Calculated properties

In5AlP3As3 (P3m1) / DFT (r2SCAN) / mean atomic volume 26 Å³/atom
As₂Ga₂In₅N₅ (R3m), at 3 gigapascals / DFT-PBEsol / mean atomic volume 17 Å³/atom